Relaxed structures from a DFT study of these cases:
- N on Si's site with added H near the interface of pseudomorphic Si0.5Ge0.5 on Si(001)
- N on Si's site near the interface of pseudomorphic Si0.5Ge0.5 on Si(001)

They can include metastable forms and reference structures, such as a clean host or a free molecule. Learned potentials proposed many of the starting structures, and made any amorphous part.

A periodic cell (Ge60HSi180, charge +1), relaxed in r2SCAN:
241
Lattice="12.174 0 0 0 12.174 0 0 0 33.1968" pbc="T T T"
Ge 7.896 0.595 0.717
Si 11.578 1.813 0.7
Si 6.666 4.264 0.693
Ge 10.334 5.468 0.691
Ge 1.824 6.668 0.738
Si 5.457 7.962 0.71
Ge 9.106 9.159 0.727
Ge 0.617 10.31 0.723
Si 4.258 11.57 0.747
Si 3.036 3.021 0.752
Ge 0.015 0.018 2.134
Si 3.645 1.207 2.13
Ge 7.242 2.454 2.13
Ge 10.988 3.626 2.119
Si 2.407 4.816 2.13
Ge 6.067 6.107 2.072
Ge 9.776 7.314 2.15
Si 1.22 8.496 2.142
Si 4.884 9.761 2.115
Si 8.472 10.96 2.146
Si 1.855 0.614 3.529
Si 5.436 1.792 3.534
Ge 9.12 3.041 3.537
Si 0.619 4.257 3.535
Ge 4.223 5.475 3.515
Ge 7.891 6.727 3.543
Si 11.628 7.879 3.533
Ge 3.049 9.148 3.524
Si 6.674 10.361 3.526
Ge 10.309 11.554 3.525
Si 0.018 6.065 4.9
Si 3.642 7.305 4.913
Si 7.279 8.562 4.908
Ge 10.986 9.7 4.919
Si 2.46 11.003 4.916
Si 6.074 12.172 4.912
Ge 9.719 1.211 5.002
Ge 1.218 2.428 4.953
Ge 4.856 3.62 4.954
Ge 8.492 4.872 4.976
Si 7.844 0.616 6.335
Ge 1.839 6.661 6.319
Ge 5.468 7.904 6.298
Ge 9.116 9.09 6.33
Ge 0.64 10.418 6.341
Si 4.261 11.597 6.286
Si 11.571 1.816 6.38
Si 3.031 3.056 6.371
Si 6.681 4.22 6.361
Ge 10.389 5.478 6.355
Ge 3.654 1.217 7.747
Si 7.26 2.415 7.721
Si 10.988 3.627 7.729
Ge 1.201 8.524 7.74
Ge 4.849 9.778 7.704
Ge 8.546 10.989 7.727
Si 0.005 0.039 7.786
Si 2.46 4.851 7.751
Ge 6.08 6.053 7.756
Si 9.717 7.28 7.761
Si 5.482 1.865 9.146
Ge 9.126 3.017 9.079
Si 4.244 5.445 9.15
Si 7.919 6.694 9.123
Ge 6.697 10.369 9.149
Si 10.379 11.55 9.139
Si 1.818 0.622 9.159
Ge 0.626 4.241 9.156
Ge 11.525 7.904 9.179
Ge 3.033 9.154 9.178
Ge 9.737 1.185 10.546
Si 4.836 3.642 10.532
Ge 8.516 4.872 10.513
Si 10.917 9.756 10.548
Si 2.404 11.001 10.532
Ge 6.108 0.063 10.571
Si 1.266 2.419 10.567
Si 0.036 6.079 10.557
Ge 3.662 7.266 10.575
Ge 7.314 8.499 10.56
Ge 6.669 4.223 11.947
Ge 10.373 5.493 11.936
Si 9.126 9.186 11.949
Ge 0.588 10.368 11.928
Ge 4.217 11.605 11.944
Si 7.936 0.621 12
Ge 11.604 1.808 11.961
Si 3.054 3.05 11.951
Si 1.824 6.64 11.958
Si 5.493 7.886 11.959
Si 3.651 1.26 13.344
Ge 9.697 7.344 13.35
Ge 1.222 8.488 13.326
Ge 4.89 9.729 13.328
Si 8.562 10.983 13.346
Si 7.336 2.426 13.366
Ge 10.962 3.657 13.396
Si 2.439 4.851 13.352
Ge 6.063 6.08 13.399
Si 12.162 12.157 13.375
Ge 1.831 0.619 14.73
Si 0.642 4.274 14.744
Si 10.361 11.561 14.743
Ge 5.486 1.834 14.762
Si 9.105 3.067 14.764
Si 4.22 5.454 14.779
Si 7.913 6.669 14.772
Ge 11.547 7.95 14.785
Ge 3.067 9.08 14.777
Ge 6.736 10.382 14.755
Ge 9.732 1.223 16.143
Si 8.523 4.871 16.147
Si 6.09 0.007 16.178
Ge 1.224 2.469 16.177
Si 4.869 3.673 16.161
Ge 0.02 6.072 16.171
Si 3.661 7.253 16.179
Ge 7.322 8.498 16.174
Si 10.951 9.788 16.169
Ge 2.448 10.953 16.183
Si 7.897 0.607 17.545
Si 6.698 4.278 17.514
Si 10.335 5.458 17.536
Si 5.463 7.895 17.547
Si 9.163 9.144 17.549
Si 11.56 1.835 17.56
Si 3.081 3.058 17.556
Si 1.853 6.697 17.564
Si 0.588 10.357 17.552
Si 4.293 11.574 17.556
Si -0.001 0.009 18.913
Si 3.667 1.224 18.91
Si 7.31 2.454 18.883
Si 10.95 3.655 18.916
Si 2.45 4.871 18.921
Si 6.093 6.084 18.907
Si 9.765 7.301 18.889
Si 1.217 8.527 18.902
Si 4.877 9.734 18.9
Si 8.529 10.962 18.903
Si 7.938 6.688 20.243
Si 1.831 0.617 20.266
Si 5.493 1.855 20.253
Si 9.125 3.047 20.269
Si 0.613 4.261 20.268
Si 4.272 5.478 20.281
Si 11.578 7.905 20.268
Si 3.045 9.14 20.257
Si 6.705 10.344 20.256
Si 10.348 11.573 20.272
Si 6.122 0.027 21.592
Si 9.742 1.225 21.631
Si 1.219 2.437 21.632
Si 4.876 3.656 21.644
Si 8.526 4.874 21.63
Si 0.006 6.084 21.634
Si 3.647 7.316 21.623
Si 7.349 8.518 21.597
Si 10.965 9.738 21.621
Si 2.435 10.955 21.622
Si 5.525 7.867 22.935
Si 4.271 11.636 22.932
Si 7.923 0.619 22.994
Si 11.566 1.834 22.993
Si 3.043 3.044 22.994
Si 6.701 4.265 22.998
Si 10.351 5.475 22.995
Si 1.834 6.684 22.998
Si 9.147 9.129 22.993
Si 0.607 10.363 22.994
Si 5.183 9.846 24.123
Si 1.133 8.495 24.336
Si 8.566 10.971 24.345
Si -0.001 0.01 24.356
Si 3.66 1.229 24.368
Si 7.311 2.439 24.36
Si 10.953 3.652 24.362
Si 2.425 4.86 24.363
Si 6.086 6.082 24.372
Si 9.718 7.292 24.355
H 3.948 9.426 25.026
Si 1.821 0.618 25.712
Si 5.484 1.837 25.721
Si 9.131 3.041 25.726
Si 0.599 4.259 25.727
Si 4.249 5.467 25.716
Si 7.907 6.684 25.729
Si 11.515 7.897 25.743
Si 6.771 10.373 25.748
Si 10.364 11.575 25.732
Si 2.727 9.027 25.954
Si 6.077 0.012 27.085
Si 9.733 1.218 27.094
Si 1.212 2.437 27.089
Si 4.867 3.651 27.092
Si 8.515 4.859 27.093
Si 12.157 6.076 27.097
Si 3.635 7.237 27.146
Si 7.297 8.506 27.088
Si 10.935 9.74 27.096
Si 2.387 11.007 27.142
Si 3.038 3.042 28.45
Si 7.903 0.607 28.453
Si 11.561 1.826 28.453
Si 6.69 4.254 28.455
Si 10.333 5.47 28.46
Si 1.789 6.672 28.491
Si 5.47 7.913 28.457
Si 9.111 9.13 28.462
Si 0.567 10.352 28.484
Si 4.262 11.559 28.457
Si 12.162 0.013 29.834
Si 3.643 1.217 29.812
Si 7.29 2.426 29.821
Si 10.95 3.645 29.82
Si 2.427 4.851 29.835
Si 6.074 6.077 29.813
Si 9.721 7.299 29.816
Si 1.204 8.526 29.828
Si 4.858 9.732 29.814
Si 8.505 10.96 29.82
Si 1.829 0.602 31.188
Si 5.459 1.824 31.184
Si 9.121 3.032 31.175
Si 0.604 4.243 31.186
Si 4.253 5.477 31.189
Si 7.891 6.693 31.177
Si 11.545 7.914 31.172
Si 3.038 9.13 31.181
Si 6.677 10.347 31.174
Si 10.336 11.572 31.177
Si 9.752 1.22 32.544
Si 8.478 4.851 32.522
Si 12.17 6.086 32.51
Si 3.66 7.313 32.542
Si 7.271 8.52 32.532
Si 10.944 9.744 32.522
Si 2.462 10.956 32.549
Si 6.047 12.163 32.535
Si 1.227 2.426 32.557
Si 4.84 3.644 32.556

A periodic cell (Ge60HSi180, charge -1), relaxed in r2SCAN:
241
Lattice="12.174 0 0 0 12.174 0 0 0 33.1968" pbc="T T T"
Ge 7.886 0.597 0.717
Si 11.571 1.81 0.699
Si 3.031 3.02 0.747
Si 6.66 4.265 0.69
Ge 10.329 5.468 0.686
Ge 1.819 6.669 0.734
Si 5.451 7.964 0.706
Ge 9.1 9.16 0.722
Ge 0.611 10.31 0.718
Si 4.252 11.572 0.743
Ge 0.01 0.017 2.134
Si 3.639 1.208 2.128
Ge 7.233 2.454 2.129
Ge 10.983 3.626 2.117
Si 2.402 4.815 2.128
Ge 6.063 6.109 2.068
Ge 9.772 7.315 2.146
Si 1.215 8.497 2.141
Si 4.88 9.762 2.111
Si 8.466 10.96 2.143
Si 1.851 0.614 3.529
Si 5.43 1.792 3.533
Ge 9.114 3.042 3.535
Si 0.615 4.257 3.533
Ge 4.218 5.476 3.513
Ge 7.887 6.729 3.54
Si 11.624 7.879 3.531
Ge 3.045 9.149 3.522
Si 6.669 10.362 3.524
Ge 10.304 11.554 3.524
Si 0.015 6.064 4.897
Si 3.639 7.306 4.911
Si 7.277 8.563 4.907
Ge 10.983 9.699 4.917
Si 2.458 11.004 4.915
Si 6.072 12.173 4.91
Ge 9.716 1.212 5
Ge 1.215 2.428 4.952
Ge 4.852 3.621 4.954
Ge 8.488 4.873 4.975
Si 7.843 0.616 6.334
Ge 1.837 6.661 6.318
Ge 5.466 7.904 6.297
Ge 9.114 9.089 6.33
Ge 0.638 10.418 6.339
Si 4.26 11.598 6.285
Si 11.568 1.816 6.38
Si 3.028 3.057 6.371
Si 6.678 4.22 6.361
Ge 10.386 5.478 6.354
Ge 3.654 1.218 7.747
Si 7.26 2.415 7.72
Si 10.987 3.627 7.729
Ge 1.2 8.525 7.74
Ge 4.849 9.779 7.704
Ge 8.547 10.989 7.726
Si 0.005 0.04 7.786
Si 2.459 4.852 7.751
Ge 6.079 6.053 7.756
Si 9.716 7.28 7.762
Si 5.483 1.865 9.145
Ge 9.126 3.017 9.079
Si 7.919 6.694 9.124
Ge 6.698 10.369 9.15
Si 10.38 11.551 9.139
Si 1.818 0.622 9.16
Ge 0.626 4.241 9.157
Si 4.244 5.444 9.15
Ge 11.525 7.905 9.18
Ge 3.033 9.154 9.178
Ge 9.739 1.185 10.548
Si 4.838 3.642 10.533
Ge 8.517 4.872 10.515
Si 10.919 9.757 10.549
Si 2.406 11.001 10.532
Ge 6.109 0.064 10.573
Si 1.268 2.418 10.567
Si 0.037 6.079 10.558
Ge 3.664 7.266 10.576
Ge 7.316 8.5 10.562
Ge 6.672 4.223 11.949
Ge 10.376 5.494 11.938
Ge 0.591 10.367 11.929
Ge 4.219 11.605 11.947
Si 7.938 0.621 12.002
Ge 11.608 1.808 11.962
Si 3.058 3.049 11.951
Si 1.827 6.639 11.959
Si 5.495 7.886 11.962
Si 9.13 9.188 11.951
Si 3.656 1.26 13.346
Ge 1.228 8.487 13.329
Ge 4.894 9.729 13.331
Si 8.566 10.983 13.347
Si 7.34 2.425 13.368
Ge 10.966 3.656 13.399
Si 2.445 4.849 13.352
Ge 6.066 6.08 13.4
Ge 9.702 7.346 13.351
Si 12.166 12.156 13.377
Ge 1.836 0.618 14.733
Si 0.65 4.273 14.744
Si 10.366 11.561 14.745
Ge 5.49 1.834 14.765
Si 9.11 3.066 14.765
Si 4.224 5.453 14.781
Si 7.919 6.67 14.771
Ge 11.553 7.95 14.789
Ge 3.072 9.079 14.782
Ge 6.742 10.381 14.758
Ge 9.737 1.222 16.147
Si 8.531 4.873 16.147
Si 6.094 0.007 16.183
Ge 1.229 2.468 16.179
Si 4.875 3.674 16.166
Ge 0.03 6.069 16.172
Si 3.667 7.252 16.184
Ge 7.328 8.497 16.178
Si 10.956 9.789 16.173
Ge 2.452 10.952 16.189
Si 7.902 0.606 17.549
Si 6.709 4.281 17.514
Si 10.345 5.457 17.534
Si 11.567 1.833 17.564
Si 3.087 3.059 17.559
Si 1.86 6.698 17.569
Si 5.47 7.895 17.552
Si 9.169 9.143 17.553
Si 0.593 10.356 17.559
Si 4.298 11.574 17.561
Si 0.006 0.008 18.919
Si 3.675 1.225 18.912
Si 7.318 2.458 18.877
Si 10.958 3.654 18.918
Si 2.457 4.87 18.925
Si 6.104 6.083 18.906
Si 9.778 7.297 18.884
Si 1.226 8.527 18.911
Si 4.884 9.734 18.904
Si 8.531 10.96 18.906
Si 5.506 1.857 20.249
Si 7.954 6.69 20.235
Si 1.84 0.614 20.273
Si 9.131 3.047 20.27
Si 0.62 4.262 20.274
Si 4.282 5.48 20.282
Si 11.584 7.905 20.274
Si 3.054 9.14 20.267
Si 6.71 10.344 20.263
Si 10.353 11.57 20.278
Si 6.122 0.03 21.596
Si 9.744 1.224 21.637
Si 1.225 2.435 21.635
Si 4.881 3.655 21.644
Si 8.53 4.874 21.629
Si 0.011 6.084 21.641
Si 3.656 7.312 21.63
Si 7.351 8.511 21.597
Si 10.97 9.736 21.631
Si 2.442 10.956 21.634
Si 5.539 7.872 22.93
Si 4.289 11.631 22.932
Si 7.923 0.616 22.997
Si 11.572 1.829 22.996
Si 3.049 3.046 22.998
Si 6.706 4.266 22.999
Si 10.351 5.477 22.997
Si 1.837 6.694 23
Si 9.141 9.129 22.995
Si 0.617 10.356 22.997
Si 5.213 9.845 24.092
Si 0.015 0.007 24.36
Si 3.662 1.222 24.363
Si 7.312 2.438 24.356
Si 10.954 3.651 24.362
Si 2.424 4.864 24.363
Si 6.077 6.082 24.365
Si 9.708 7.292 24.357
Si 1.132 8.495 24.353
Si 8.566 10.971 24.352
H 3.954 9.434 25.036
Si 1.83 0.618 25.718
Si 5.485 1.832 25.72
Si 9.13 3.042 25.726
Si 0.599 4.26 25.73
Si 4.246 5.473 25.72
Si 7.893 6.687 25.725
Si 11.517 7.896 25.736
Si 6.774 10.373 25.728
Si 10.375 11.575 25.731
Si 2.698 9.028 25.982
Si 6.074 0.001 27.081
Si 9.733 1.216 27.091
Si 1.208 2.435 27.088
Si 4.861 3.648 27.087
Si 8.508 4.863 27.09
Si 12.156 6.078 27.094
Si 3.618 7.241 27.145
Si 7.288 8.512 27.085
Si 10.942 9.738 27.093
Si 2.372 11 27.148
Si 7.897 0.607 28.445
Si 3.034 3.042 28.449
Si 5.462 7.911 28.445
Si 4.252 11.562 28.449
Si 11.557 1.825 28.454
Si 6.683 4.255 28.452
Si 10.331 5.47 28.454
Si 1.789 6.668 28.486
Si 9.107 9.132 28.452
Si 0.564 10.36 28.485
Si 12.146 0.012 29.843
Si 3.634 1.214 29.81
Si 7.283 2.425 29.815
Si 10.945 3.645 29.819
Si 2.414 4.849 29.838
Si 6.065 6.08 29.807
Si 9.716 7.301 29.81
Si 1.2 8.526 29.82
Si 4.849 9.731 29.803
Si 8.499 10.959 29.813
Si 1.818 0.603 31.189
Si 5.451 1.824 31.18
Si 9.114 3.033 31.172
Si 0.596 4.239 31.191
Si 4.245 5.475 31.188
Si 7.884 6.695 31.171
Si 11.543 7.916 31.167
Si 3.031 9.13 31.178
Si 6.668 10.347 31.165
Si 10.322 11.576 31.182
Si 9.74 1.222 32.545
Si 8.471 4.853 32.518
Si 12.165 6.087 32.505
Si 3.654 7.314 32.538
Si 7.264 8.521 32.527
Si 10.938 9.744 32.516
Si 2.456 10.955 32.544
Si 6.04 12.162 32.53
Si 1.217 2.423 32.557
Si 4.834 3.643 32.553

A periodic cell (Ge60HSi180, charge -1), relaxed in r2SCAN:
241
Lattice="12.174 0 0 0 12.174 0 0 0 33.1968" pbc="T T T"
Ge 7.89 0.613 0.722
Si 11.579 1.834 0.695
Si 6.669 4.29 0.698
Ge 10.338 5.485 0.681
Ge 1.827 6.684 0.732
Si 5.458 7.98 0.706
Ge 9.107 9.174 0.717
Ge 0.618 10.324 0.717
Si 4.26 11.587 0.745
Si 3.037 3.04 0.752
Ge 0.017 0.034 2.126
Si 3.645 1.222 2.127
Ge 7.236 2.471 2.132
Ge 10.986 3.643 2.116
Si 2.407 4.831 2.129
Ge 6.071 6.13 2.076
Ge 9.778 7.329 2.144
Si 1.22 8.509 2.138
Si 4.886 9.776 2.112
Si 8.473 10.973 2.143
Si 1.857 0.625 3.526
Si 5.434 1.805 3.535
Ge 9.119 3.053 3.536
Si 0.619 4.269 3.533
Ge 4.224 5.488 3.514
Ge 7.896 6.744 3.546
Si 11.629 7.889 3.53
Ge 3.051 9.159 3.521
Si 6.677 10.373 3.525
Ge 10.312 11.566 3.521
Si 6.075 0.008 4.91
Si 0.018 6.074 4.899
Si 3.642 7.316 4.912
Si 7.283 8.575 4.909
Ge 10.988 9.71 4.915
Si 2.461 11.013 4.914
Ge 9.719 1.22 4.999
Ge 1.217 2.437 4.951
Ge 4.854 3.631 4.956
Ge 8.491 4.882 4.976
Si 7.846 0.622 6.333
Ge 1.84 6.667 6.319
Ge 5.471 7.911 6.297
Ge 9.119 9.098 6.33
Ge 0.642 10.425 6.34
Si 4.263 11.603 6.284
Si 11.571 1.822 6.38
Si 3.03 3.063 6.372
Si 6.681 4.226 6.36
Ge 10.389 5.484 6.355
Ge 3.654 1.221 7.747
Si 7.261 2.419 7.72
Si 10.988 3.631 7.73
Ge 1.201 8.529 7.74
Ge 4.85 9.784 7.704
Ge 8.548 10.995 7.728
Si 0.005 0.044 7.787
Si 2.458 4.855 7.752
Ge 6.079 6.057 7.756
Si 9.717 7.285 7.762
Si 5.484 1.866 9.145
Ge 9.128 3.017 9.08
Si 7.92 6.695 9.124
Si 10.381 11.551 9.141
Si 1.819 0.622 9.16
Ge 0.627 4.241 9.159
Si 4.245 5.445 9.151
Ge 11.527 7.904 9.181
Ge 3.035 9.154 9.179
Ge 6.699 10.37 9.151
Ge 9.739 1.183 10.548
Si 4.837 3.641 10.533
Ge 8.516 4.87 10.514
Si 10.917 9.754 10.55
Si 2.404 10.999 10.534
Ge 6.109 0.062 10.572
Si 1.266 2.417 10.569
Si 0.035 6.077 10.561
Ge 3.662 7.264 10.578
Ge 7.314 8.497 10.561
Ge 6.671 4.217 11.949
Ge 10.374 5.488 11.94
Ge 0.589 10.362 11.93
Ge 4.218 11.6 11.946
Si 7.938 0.615 12.001
Ge 11.607 1.803 11.964
Si 3.057 3.045 11.953
Si 1.825 6.634 11.961
Si 5.494 7.88 11.962
Si 9.127 9.179 11.95
Si 3.652 1.254 13.346
Ge 1.223 8.48 13.331
Ge 4.89 9.722 13.332
Si 8.562 10.975 13.347
Si 7.337 2.418 13.369
Ge 10.963 3.649 13.4
Si 2.441 4.843 13.354
Ge 6.063 6.073 13.403
Ge 9.697 7.337 13.356
Si 12.163 12.148 13.378
Ge 1.834 0.607 14.732
Si 0.645 4.263 14.746
Si 10.36 11.547 14.744
Ge 5.487 1.823 14.765
Si 9.106 3.055 14.766
Si 4.221 5.444 14.783
Si 7.914 6.658 14.779
Ge 11.549 7.938 14.792
Ge 3.068 9.069 14.782
Ge 6.738 10.372 14.759
Ge 9.728 1.206 16.141
Ge 1.225 2.455 16.178
Si 4.872 3.661 16.164
Si 8.524 4.855 16.151
Ge 0.022 6.056 16.175
Si 3.662 7.241 16.185
Ge 7.322 8.486 16.178
Si 10.949 9.776 16.174
Ge 2.448 10.941 16.19
Si 6.089 12.169 16.183
Si 6.702 4.256 17.523
Si 10.336 5.442 17.538
Si 7.897 0.591 17.552
Si 11.559 1.813 17.556
Si 3.084 3.042 17.557
Si 1.855 6.684 17.57
Si 5.464 7.881 17.555
Si 9.162 9.13 17.555
Si 0.587 10.342 17.558
Si 4.295 11.559 17.565
Si 3.669 1.209 18.915
Si 7.304 2.43 18.9
Si 10.947 3.627 18.909
Si 2.452 4.852 18.92
Si 6.099 6.066 18.908
Si 9.766 7.285 18.89
Si 1.221 8.512 18.908
Si 4.878 9.718 18.91
Si 8.525 10.946 18.914
Si 0.001 12.167 18.916
Si 7.942 6.676 20.246
Si 1.834 0.598 20.268
Si 5.489 1.821 20.276
Si 9.127 3.026 20.274
Si 0.61 4.229 20.253
Si 4.276 5.461 20.276
Si 11.576 7.891 20.269
Si 3.048 9.12 20.266
Si 6.705 10.326 20.272
Si 10.35 11.556 20.276
Si 9.738 1.204 21.639
Si 1.219 2.417 21.634
Si 4.877 3.641 21.646
Si 8.529 4.858 21.628
Si -0.001 6.05 21.609
Si 3.661 7.291 21.625
Si 7.34 8.493 21.607
Si 10.964 9.724 21.63
Si 2.442 10.946 21.63
Si 6.095 12.16 21.628
Si 7.913 0.595 22.999
Si 11.567 1.819 22.999
Si 3.043 3.027 22.998
Si 6.708 4.25 22.997
Si 10.353 5.469 22.992
Si 1.826 6.651 22.961
Si 5.516 7.879 22.956
Si 9.143 9.119 22.994
Si 0.616 10.347 22.992
Si 4.263 11.559 22.989
Si 1.183 8.464 24.29
Si 4.941 9.713 24.285
Si 3.659 1.204 24.358
Si 7.312 2.422 24.359
Si 10.956 3.649 24.36
Si 2.437 4.853 24.354
Si 6.095 6.074 24.355
Si 9.75 7.296 24.358
Si 8.524 10.945 24.359
Si 12.17 12.163 24.361
Si 3.165 8.795 25.45
Si 1.797 0.693 25.709
Si 5.487 1.808 25.716
Si 9.131 3.042 25.725
Si 0.598 4.293 25.718
Si 4.276 5.429 25.712
Si 7.922 6.687 25.718
Si 11.565 7.926 25.728
Si 6.7 10.334 25.725
Si 10.34 11.573 25.725
H 2.742 10.046 26.397
Si 9.732 1.224 27.093
Si 1.203 2.486 27.092
Si 4.881 3.623 27.087
Si 8.521 4.866 27.084
Si 12.163 6.11 27.089
Si 3.675 7.225 27.086
Si 7.309 8.512 27.081
Si 10.948 9.753 27.083
Si 6.085 12.163 27.075
Si 2.312 11.296 27.34
Si 7.899 0.616 28.447
Si 6.695 4.26 28.449
Si 10.341 5.49 28.448
Si 1.819 6.716 28.445
Si 5.475 7.918 28.436
Si 9.123 9.142 28.449
Si 11.56 1.843 28.452
Si 3.042 3.063 28.45
Si 0.54 10.383 28.512
Si 4.29 11.626 28.507
Si 3.653 1.264 29.843
Si 7.294 2.436 29.819
Si 10.95 3.665 29.814
Si 2.438 4.892 29.806
Si 6.075 6.091 29.803
Si 9.727 7.313 29.808
Si 1.217 8.542 29.811
Si 4.856 9.738 29.797
Si 8.507 10.971 29.814
Si 12.147 0.04 29.85
Si 1.828 0.624 31.191
Si 5.47 1.861 31.206
Si 9.122 3.051 31.174
Si 0.616 4.268 31.165
Si 4.257 5.497 31.182
Si 7.893 6.71 31.169
Si 11.555 7.931 31.159
Si 3.041 9.15 31.174
Si 6.673 10.362 31.163
Si 10.321 11.598 31.19
Si 6.048 0.004 32.532
Si 8.477 4.87 32.517
Si 0 6.103 32.499
Si 3.663 7.333 32.536
Si 7.269 8.536 32.524
Si 10.946 9.759 32.512
Si 2.464 10.975 32.548
Si 9.742 1.243 32.552
Si 1.229 2.453 32.552
Si 4.844 3.677 32.568
